r2SCAN+rVV10 gives BiKO2 (space group C2/c) a calculated largest eigenvalue gap in the neighborhood of the Fermi level of 2.026 eV and a calculated electronic gap between occupied and empty levels of 2.026 eV.

rSCAN gives C2CdFeO6 (space group R-3) a calculated largest eigenvalue gap in the neighborhood of the Fermi level of 2.218 eV and a calculated electronic gap between occupied and empty levels of 0.000 eV.

DFT-HSE06 gives a neutral O vacancy (site 3 of 3) in BaGeO4Sr (space group P21/m) (28-atom cell) a calculated largest eigenvalue gap in the neighborhood of the Fermi level of 3.950 eV and a calculated electronic gap between occupied and empty levels of 3.950 eV.

DFT-HSE06 predicts that Tl substituting for Cs in Cs2Hg3I8 (space group P1) (1 in 4) has a calculated largest eigenvalue gap in the neighborhood of the Fermi level of 2.727 eV and a calculated electronic gap between occupied and empty levels of 2.727 eV.

DFT-HSE06 predicts that AuGaTe2 (space group I-42d) has a calculated largest eigenvalue gap in the neighborhood of the Fermi level of 0.217 eV and a calculated electronic gap between occupied and empty levels of 0.217 eV.

HSE12s gives Cu incorporated on the Cd sublattice in ordered Mg0.25Cd0.25Zn0.5O (space group I-4) (1 in 5) a calculated largest eigenvalue gap in the neighborhood of the Fermi level of 2.897 eV, a calculated electronic gap between occupied and empty levels of 2.897 eV, a total magnetic moment per cell of 1 μB and a largest single-site spin moment (m_max) of 0.852 μB.

DFT-HSE06 gives a neutral Cu vacancy in CsCu3K2Sb2 (space group R-3m) (32-atom cell) a calculated largest eigenvalue gap in the neighborhood of the Fermi level of 0.984 eV and a calculated electronic gap between occupied and empty levels of 0.000 eV.

r2SCAN+rVV10 predicts that neutral Fe on the Bi site (site 2 of 3) in Bi3Fe4LaO12 (space group Pm) (40-atom cell) has a calculated largest eigenvalue gap in the neighborhood of the Fermi level of 0.266 eV and a calculated electronic gap between occupied and empty levels of 0.266 eV.

LAK predicts that Rb incorporated on the K sublattice (6-fold site) in H6K3Re (space group Fm-3m) (1 in 12) (remark: doubtful: the cells may differ in a second way, such as a distortion that only some of them made, so their differences needn't come from the stated change) has a calculated largest eigenvalue gap in the neighborhood of the Fermi level of 1.814 eV.

r2SCAN+D3(BJ) gives Bi2S3 (space group P-1) a calculated largest eigenvalue gap in the neighborhood of the Fermi level of 0.918 eV and a calculated electronic gap between occupied and empty levels of 0.918 eV. In the lab, Bi2S3 (orthorhombic, Pnma) shows a band gap of 1.26 eV (indirect).

B3LYP predicts that Ta incorporated on the Sn sublattice in ordered CdSn0.5Si0.5As2 (space group I-4) (1 in 4) (remark: doubtful) has a calculated largest eigenvalue gap in the neighborhood of the Fermi level of 0.831 eV.

M06-SX gives CsFH (space group C2/m) a calculated largest eigenvalue gap in the neighborhood of the Fermi level of 7.458 eV and a calculated electronic gap between occupied and empty levels of 7.458 eV.